Simulation summary

| Crystal | Space group | Case | Theory | Remark | Result |
|---|---|---|---|---|---|
| orthorhombic Nb₂CuAl | Pmmm | (001)-plane biaxial strain: -0.5% | LAK | - | density of states within about 0.2 eV of the Fermi energy 0.524 states/eV per atom |
| trigonal Li₄CSe₆O | P31m | - | PBE+D3 | - | volume 18 Å³ per atom |
| HfZrO3Se | Pmm2 | - | GGA-PBEsol | doubtful | static dielectric constant 26 |
| tetragonal ordered Rb₀.₅Li₀.₅Au | P4/mmm | at p = 4 GPa | r²SCAN | doubtful | mean magnitude of the group velocity on the Fermi surface 6.078 10⁵ m/s |
| tetragonal ordered Hf₀.₅Zr₀.₅B | P4/mmm | lattice fixed to that of HfZrC₂ | PET-MAD-S 1.6 (machine-learned potential) | - | C44 95.38 GPa; Poisson's ratio νH in the Hill approximation 0.259; longitudinal wave velocity of the polycrystalline aggregate 6.295 km/s; shear sound speed (polycrystalline) 3.591 km/s; Debye characteristic temperature from elastic data 507.5 K |
| L11 NiCu | R-3m | - | GGA-PBEsol | - | a 2.473 Å; lattice parameter c 12.20 Å; mass density 9.422 g/cm³; nearest-neighbor distance averaged over all atoms 2.473 Å; shortest Cu–X distance (X in the first shell) 2.473 Å; longest Cu–neighbour distance in the first coordination sphere 2.485 Å |
| orthorhombic copper thiogallate (CuGaS₂) | Pmn2₁ | - | GGA-PBEsol | - | density of states within about 0.4 eV of the Fermi energy 0.326 states/eV per atom; highest Γ-point phonon frequency of the simulation cell 295.1 1/cm |
| orthorhombic ordered Ta₀.₅Nb₀.₅N | Amm2 | - | MACE-MPA-0 (machine-learned potential) | - | ΔHf -1.1 eV atom⁻¹ |
| HfTiNb2N4 | Pmm2 | - | GGA-PBEsol | - | density of states within about 0.2 eV of the Fermi energy 0.437 states/eV per atom |
| trigonal Ti₂HfCN₂ | P3m1 | - | PET-OMat-S (machine-learned potential) | - | ΔHf -1.5 eV atom⁻¹ |
| cubic SrPbTiSnSe₆ | F-43m | - | r²SCAN | - | density of states within about 0.2 eV of the Fermi energy 0.450 states/eV per atom |
| orthorhombic MnFe₂Co₄Ni₅ | Pmmm | at p = 4 GPa | GGA-PBE | - | magnetic moment 1.3 μB per atom |
| tetragonal Pb₂HfTaO₆ | P4/mmm | (001)-plane biaxial strain: +1% | LDA | - | density of states within about 0.2 eV of the Fermi energy 0.334 states/eV per atom |
| orthorhombic BaPb₂Zr₃O₉ | Amm2 | +1% [100] uniaxial strain | GGA-PBEsol | - | strain energy per atom 0.934 meV/atom; applied uniaxial stress (σ > 0 for tension) 2.247 GPa |
| orthorhombic AlB₃N₄ | Pmm2 | at p = 2 GPa | rev-vdW-DF2 | - | conduction-band effective mass 0.71 mₑ |
| monoclinic Ca₄SnPbO₈ | P2/m | - | GGA-PBE | doubtful | hole effective mass (harmonic mean over directions) 2.483 mₑ |